Calculated properties

1. monoclinic Bi3SbS6 [P21/m, no. 11]: r2SCAN + SOC (remark: The undoped crystal's own electrons and holes change the coefficient by 10 μV/K or more up to 10¹⁹ per cm³ at 900 K, and the second set's often at heavier doping and lower temperature too. Those values, of which some even have their sign reversed, hang on the gap, and on giving electrons and holes the same relaxation time. r2SCAN usually makes a gap too narrow. HSE06 gives these bands a gap of 1.19 eV) undoped Seebeck coefficient (best conducting, 600 K) -463 μV/K, undoped Seebeck coefficient (best conducting, 900 K) -324 μV/K, undoped Seebeck coefficient (second, 600 K) -610 μV/K, undoped Seebeck coefficient (second, 900 K) -404 μV/K, undoped Seebeck coefficient (third, 600 K) -210 μV/K, undoped Seebeck coefficient (third, 900 K) -65 μV/K
2. orthorhombic BaAg2GeSe4 [I222, no. 23]: r2SCAN + SOC (remark: The undoped crystal's own electrons and holes change the coefficient by 10 μV/K or more up to 10¹⁸ per cm³ at 600 K and up to 10¹⁹ at 900 K, and the second set's often at heavier doping and lower temperature too. Those values hang on the gap, and on giving electrons and holes the same relaxation time. r2SCAN usually makes a gap too narrow. HSE06 gives these bands a gap of 0.93 eV) undoped Seebeck coefficient (c, 300 K) -226 μV/K, undoped Seebeck coefficient (c, 600 K) -146 μV/K, undoped Seebeck coefficient (c, 900 K) -112 μV/K
3. Ag2HgGeTe3Se [Cm]: r2SCAN + SOC (remark: The undoped crystal's own electrons and holes change the coefficient by 10 μV/K or more up to 10¹⁸ per cm³ at 300 K, up to 10¹⁹ at 600 K and up to 10²⁰ at 900 K, and the second set's often at heavier doping and lower temperature too. Those values, of which some even have their sign reversed, hang on the gap, and on giving electrons and holes the same relaxation time. r2SCAN usually makes a gap too narrow. HSE06 gives these bands a gap of 0.38 eV) undoped Seebeck coefficient (third, 300 K) -208 μV/K, undoped Seebeck coefficient (third, 600 K) -144 μV/K, undoped Seebeck coefficient (third, 900 K) -55 μV/K
4. orthorhombic BaCa2PdO5 [Immm, no. 71]: r2SCAN + SOC (remark: The undoped crystal's own electrons and holes change the coefficient by 10 μV/K or more up to 10²⁰ per cm³ at 300 K, up to 10²¹ at 600 K and up to 10²¹ at 900 K, and the second set's often at heavier doping and lower temperature too. Those values, of which some even have their sign reversed, hang on the overlap, and on giving electrons and holes the same relaxation time. r2SCAN can close a real gap. HSE06 gives these bands a gap of 1.29 eV) undoped Seebeck coefficient (a, 300 K) -113 μV/K, undoped Seebeck coefficient (a, 600 K) -156 μV/K, undoped Seebeck coefficient (a, 900 K) -148 μV/K, undoped Seebeck coefficient (b, 300 K) 137 μV/K, undoped Seebeck coefficient (b, 600 K) 160 μV/K, undoped Seebeck coefficient (b, 900 K) 164 μV/K